First-principles data

Cl-passivated Si(100)-2×1 with each dimer atom bonded to one Cl, reaction Mo(PhEt)2 → Mo(PhEt)* + PhEt (Mo(PhEt)2 = bis(ethylbenzene)molybdenum), 1.18 nm² surface unit cell by HSE06-D3(BJ)//r2SCAN+rVV10 (remark: r2SCAN+rVV10 missed its lab check on barriers; a lower path may exist; a structure isn't fully relaxed; from a constrained structure, not a true saddle; its electronic state is in doubt) -> transition-state energy (relative to the separated reactants) 1.24 eV
amorphous HfO2 with 6.7 OH/nm², reaction O-H* + LaCp3 → O-La(C5H5)2* + CpH (LaCp3 = tris(cyclopentadienyl)lanthanum) at a full inhibitor layer of butanethiol (bound by BuSH + OH* → C4H9S* + H2O; 3.3 per nm²), 1.19 nm² surface unit cell by HSE06-D3(BJ)//r2SCAN+rVV10 (remark: not checked against measurements; one patch of a glass that a learned potential made; the inhibitors move aside, over an unknown barrier) -> transition-state energy (relative to the separated reactants) 0.71 eV, activation barrier (from the adsorbed state) 1.91 eV, shift of the transition-state energy by the inhibitor (inhibited less uninhibited surface, each at its best site) 2.05 eV, reaction energy (from the separated reactants to the adsorbed products) 0.31 eV, reaction energy (from the separated reactants to the separated products) 0.33 eV
amorphous SiO2 with 4.1 OH/nm², reaction Ru(PhEt)(Et-chd) → Ru(PhEt)* + Et-chd (Ru(PhEt)(Et-chd) = (1-ethyl-1,4-cyclohexadiene)(ethylbenzene)ruthenium) at a full inhibitor layer of (dimethylamino)trimethylsilane (bound by SiMe3(NMe2) + H* → SiC3H9* + C2H7N; 2.8 per nm²), less one molecule per cell,, 1.45 nm² surface unit cell by r2SCAN+rVV10 (remark: not checked against measurements; from a constrained structure, not a true saddle; one patch of a glass that a learned potential made; the constraint may raise the top; the slab has a lower form; the true top may be higher) -> transition-state energy (relative to the separated reactants) 2.03 eV, activation barrier (from the adsorbed state) 2.89 eV, shift of the transition-state energy by the inhibitor (inhibited less uninhibited surface, each at its best site) 1.72 eV
Cu2O(100) with 5.6 bridging OH per nm² (a model of copper's native oxide), reaction O-[C4H12NSi]* + HfCl4 → O-HfCl3* + [C4H12NSi]Cl at a full inhibitor layer of bis(dimethylamino)dimethylsilane (bound by SiMe2(NMe2)2 + H* → SiC4H12N* + C2H7N; 1.4 per nm²), less one molecule per cell,, 1.43 nm² cell by rev-vdW-DF2//r2SCAN+rVV10 (remark: not checked against measurements) -> transition-state energy (relative to the separated reactants) 0.48 eV, activation barrier (from the adsorbed state) 1.92 eV, reaction energy (from the separated reactants to the adsorbed products) -0.63 eV, reaction energy (from the separated reactants to the separated products) -0.22 eV
clean TiSi2(001) with the C54 structure, reaction C5H7O2* + H2O → Hacac + OH* at a full inhibitor layer of acetylacetone (enol) (bound by Hacac → C5H7O2* + H*; 2.6 per nm²), 1.57 nm² surface unit cell by r2SCAN+rVV10 (remark: this method missed its lab check on layers' densities and losses; the slab has a lower form) -> transition-state energy (relative to the separated reactants) 0.04 eV, reaction energy (from the separated reactants to the separated products) 1.33 eV
amorphous Al2O3 with 7.2 OH/nm², reaction [C6H6N]* + InMe3 → Me* + [C6H6N]InMe2 (InMe3 = trimethylindium) at a full inhibitor layer of aniline (bound by aniline + OH* → C6H6N* + H2O; 4.5 per nm²), 1.11 nm² surface unit cell by r2SCAN+rVV10 (remark: not checked against measurements; one patch of a glass that a learned potential made; the slab has a lower form) -> transition-state energy (relative to the separated reactants) 1.49 eV, activation barrier (from the adsorbed state) 2.01 eV, reaction energy (from the separated reactants to the adsorbed products) 1.36 eV, reaction energy (from the separated reactants to the separated products) 2.09 eV
bare TiN(100) surface, reaction Mo(cht)(CO)3 → Mo(cht)(CO)2* + CO* (and then CO leaves to the gas; Mo(cht)(CO)3 = tricarbonyl(cycloheptatriene)molybdenum) at a full inhibitor layer of ethanol (bound by EtOH → C2H5O* + ½ H2; 6.7 per nm²), less one molecule per cell,, 1.78 nm² surface unit cell by optB88-vdW//r2SCAN+rVV10 (remark: not checked against measurements; from a constrained structure, not a true saddle) -> transition-state energy (relative to the separated reactants) 1.02 eV, activation barrier (from the adsorbed state) 1.85 eV, shift of the transition-state energy by the inhibitor (inhibited less uninhibited surface, each at its best site) 1.87 eV
amorphous WO3 slab with a surface OH density of 4.1 per nm², modeling the native oxide on tungsten, reaction O-H* + HfCl4 → O-HfCl3* + HCl at a full inhibitor layer of trimethoxy(propyl)silane (bound by Si(nPr)(OMe)3 + H* → SiC5H13O2* + CH4O; 2.0 per nm²), less one molecule per cell,, 1.46 nm² surface unit cell by ωB97M-V//r2SCAN+rVV10 (remark: not checked against measurements; an unconfirmed saddle; one patch of a glass that a learned potential made) -> transition-state energy (relative to the separated reactants) -0.21 eV, activation barrier (from the adsorbed state) 1.53 eV, shift of the transition-state energy by the inhibitor (inhibited less uninhibited surface, each at its best site) 0.51 eV
amorphous MoO3 with 4.1 OH/nm² (model of the native oxide on Mo), reaction Ru(tmm)(CO)3 → Ru(tmm)(CO)2* + CO (Ru(tmm)(CO)3 = tricarbonyl(trimethylenemethane)ruthenium) at a full inhibitor layer of aniline (bound by aniline + OH* → C6H6N* + H2O; 2.7 per nm²), less one molecule per cell,, 1.46 nm² surface unit cell by HSE06-D3(BJ)//r2SCAN+rVV10 (remark: not checked against measurements; from a constrained structure, not a true saddle; one patch of a glass that a learned potential made) -> transition-state energy (relative to the separated reactants) 1.16 eV, activation barrier (from the adsorbed state) 2.26 eV, shift of the transition-state energy by the inhibitor (inhibited less uninhibited surface, each at its best site) 0.13 eV
bare Ru(0001), reaction Ru(tmm)(CO)3 → C7H5O3Ru* + H* (by C-H scission; Ru(tmm)(CO)3 = tricarbonyl(trimethylenemethane)ruthenium) at a full inhibitor layer of hexafluoroacetylacetone (enol) (bound by Hhfac → C5HO2F6* + ½ H2; 2.5 per nm²), 1.57 nm² cell by r2SCAN+rVV10 (remark: not checked against measurements; the inhibitors move aside, over an unknown barrier) -> transition-state energy (relative to the separated reactants) 1.00 eV, activation barrier (from the adsorbed state) 1.49 eV, shift of the transition-state energy by the inhibitor (inhibited less uninhibited surface, each at its best site) 4.63 eV, reaction energy (from the separated reactants to the adsorbed products) 0.43 eV
bare cobalt(0001), reaction [C5H14NSi]* + CoCp(CO)2 → C5H5* + [C5H14NSi]Co(CO)2* (CoCp(CO)2 = dicarbonyl(cyclopentadienyl)cobalt) at a full inhibitor layer of (dimethylamino)trimethylsilane (bound by SiMe3(NMe2) → SiC5H14N* + ½ H2; 2.0 per nm²), 1.47 nm² surface unit cell by rev-vdW-DF2//r2SCAN+rVV10 (remark: not checked against measurements; from a constrained structure, not a true saddle) -> transition-state energy (relative to the separated reactants) 1.45 eV, activation barrier (from the adsorbed state) 3.02 eV
bare W(110), reaction HfCl4 → HfCl3* + Cl* at a full inhibitor layer of acetone (bound by acetone → C3H5O* + ½ H2; 4.7 per nm²), 1.48 nm² cell by optB88-vdW//r2SCAN+rVV10 (remark: not checked against measurements; the top may be a constrained point on the way into the layer) -> transition-state energy (relative to the separated reactants) -0.24 eV, shift of the transition-state energy by the inhibitor (inhibited less uninhibited surface, each at its best site) 2.20 eV
bare molybdenum(110), reaction Mo(cht)(CO)3 → Mo(cht)(CO)2* + CO* (Mo(cht)(CO)3 = tricarbonyl(cycloheptatriene)molybdenum) at a full inhibitor layer of acetic acid (bound by AcOH → C2H3O* + O* + ½ H2; 3.9 per nm²), 1.54 nm² surface unit cell by r2SCAN+rVV10 (remark: not checked against measurements; a spectator ligand has slipped on or left its metal; from a constrained structure, not a true saddle; the top may be a constrained point on the way into the layer) -> transition-state energy (relative to the separated reactants) 0.38 eV, activation barrier (from the adsorbed state) 1.21 eV, shift of the transition-state energy by the inhibitor (inhibited less uninhibited surface, each at its best site) 5.98 eV
bare Pt(111), reaction Ru(tmm)(CO)3 → C7H5O3Ru* + H* (by C-H scission; Ru(tmm)(CO)3 = tricarbonyl(trimethylenemethane)ruthenium) at a full inhibitor layer of 3-hexyne (bound by hexyne → C6H9* + ½ H2; 3.0 per nm²), less one molecule per cell,, 1.67 nm² cell by optB88-vdW//r2SCAN+rVV10 (remark: not checked against measurements) -> transition-state energy (relative to the separated reactants) 0.37 eV, activation barrier (from the adsorbed state) 0.52 eV, shift of the transition-state energy by the inhibitor (inhibited less uninhibited surface, each at its best site) 2.58 eV, reaction energy (from the separated reactants to the adsorbed products) 0.09 eV
a-Si3N4 slab terminated by NH2 (4.3 nm⁻²) and NH (4.3 nm⁻²), reaction N-H* + MoCl5 → N-MoCl4* + HCl at a full inhibitor layer of phenol (bound by phenol → C6H5O* + H*; 1.7 per nm²), 1.16 nm² surface unit cell by rev-vdW-DF2//r2SCAN+rVV10 (remark: not checked against measurements; its edge-sharing tetrahedra may be unusually reactive; one patch of a glass that a learned potential made; the slab has a lower form) -> transition-state energy (relative to the separated reactants) -0.44 eV, activation barrier (from the adsorbed state) 0.96 eV, shift of the transition-state energy by the inhibitor (inhibited less uninhibited surface, each at its best site) 0.40 eV, reaction energy (from the separated reactants to the adsorbed products) -0.90 eV, reaction energy (from the separated reactants to the separated products) -0.46 eV
hydroxylated wurtzite ZnO(0001) (5.6 bridging OH/nm²), reaction MoF6 → MoF5* + F*, 1.08 nm² surface unit cell by r2SCAN+rVV10 (remark: this method missed its lab check on barriers; other bonds change too; the polar slab has an unscreened field) -> transition-state energy (relative to the separated reactants) -3.10 eV
bare Ir(111), reaction HfCp(NMe2)3 → Hf(NMe2)3* + C5H5* (HfCp(NMe2)3 = (cyclopentadienyl)tris(dimethylamido)hafnium), 1.02 nm² cell by RPBE//r2SCAN+rVV10 (remark: r2SCAN+rVV10 missed its lab check on barriers; crowded by its periodic images) -> transition-state energy (relative to the separated reactants) 1.73 eV
native-oxide model for ruthenium consisting of a disordered RuO2 layer on Ru(0001) with 3.8 OH per square nanometre, reaction O-H* + Ru(EtCp)2 → O-Ru(EtCp)* + EtCpH (Ru(EtCp)2 = bis(ethylcyclopentadienyl)ruthenium) at a full inhibitor layer of acetylacetone (enol) (bound by Hacac + OH* → C5H7O2* + H2O; 2.5 per nm²), less one molecule per cell,, 1.57 nm² surface unit cell by rev-vdW-DF2//r2SCAN+rVV10 (remark: not checked against measurements; from a constrained structure, not a true saddle; its electronic state is in doubt; one patch of a glass that a learned potential made) -> transition-state energy (relative to the separated reactants) 1.24 eV, activation barrier (from the adsorbed state) 2.35 eV, shift of the transition-state energy by the inhibitor (inhibited less uninhibited surface, each at its best site) 0.78 eV
bare Rh(111), reaction Hf(NMe2)4 → C8H23HfN4* + H* (by C-H scission; Hf(NMe2)4 = tetrakis(dimethylamido)hafnium) at a full inhibitor layer of (dimethylamino)trimethylsilane (bound by SiMe3(NMe2) → SiC5H14N* + ½ H2; 2.0 per nm²), less one molecule per cell,, 0.99 nm² cell by optB88-vdW//r2SCAN+rVV10 (remark: not checked against measurements; its electronic state is in doubt; r2SCAN+rVV10's magnetism here may be an artefact) -> transition-state energy (relative to the separated reactants) -0.83 eV, activation barrier (from the adsorbed state) 0.51 eV, shift of the transition-state energy by the inhibitor (inhibited less uninhibited surface, each at its best site) 1.96 eV, reaction energy (from the separated reactants to the adsorbed products) -1.51 eV
bare copper(111), reaction Co(CO)3(NO) → Co(CO)2(NO)* + CO* at a full inhibitor layer of butanethiol (bound by BuSH → C4H9S* + ½ H2; 6.1 per nm²), less one molecule per cell,, 1.48 nm² surface unit cell by rev-vdW-DF2//r2SCAN+rVV10 (remark: not checked against measurements; the inhibitors move aside, over an unknown barrier; the top may be a constrained point on the way into the layer) -> transition-state energy (relative to the separated reactants) 1.26 eV, shift of the transition-state energy by the inhibitor (inhibited less uninhibited surface, each at its best site) 1.68 eV
OH/4H-SiC(0001) (one OH on every first-layer Si), reaction O-H* + Mo(PhEt)2 → O-Mo(PhEt)(PhEt·H)* (Mo(PhEt)2 = bis(ethylbenzene)molybdenum), 0.98 nm² surface unit cell by rev-vdW-DF2//r2SCAN+rVV10 (remark: r2SCAN+rVV10 missed its lab check on barriers; a lower path may exist; crowded by its periodic images; on the hexagonally stacked one of this polytype's two terraces) -> transition-state energy (relative to the separated reactants) 1.61 eV
Si0.5Ge0.5(100) with OH on each dimer's Si and H on its Ge, on alternate sides of the row, reaction Ge-H* + Ru(tmm)(CO)3 → Ge-Ru(CO)3(tmm·H)* (Ru(tmm)(CO)3 = tricarbonyl(trimethylenemethane)ruthenium) at a full inhibitor layer of (dimethylamino)trimethylsilane (bound by SiMe3(NMe2) + H* → SiC3H9* + C2H7N; 3.3 per nm²), less one molecule per cell,, 1.22 nm² surface unit cell by HSE06-D3(BJ)//r2SCAN+rVV10 (remark: not checked against measurements; from a constrained structure, not a true saddle; one random arrangement of the alloy) -> transition-state energy (relative to the separated reactants) 0.63 eV, activation barrier (from the adsorbed state) 1.22 eV, shift of the transition-state energy by the inhibitor (inhibited less uninhibited surface, each at its best site) -0.30 eV
hydroxylated monoclinic ZrO2(-111), with 4.5 bridging OH per nm², reaction Ru(acac)3 → Ru(acac)2* + acac* (Ru(acac)3 = tris(acetylacetonato)ruthenium), 1.33 nm² cell by rev-vdW-DF2//r2SCAN+rVV10 (remark: r2SCAN+rVV10 missed its lab check on barriers) -> transition-state energy (relative to the separated reactants) -0.07 eV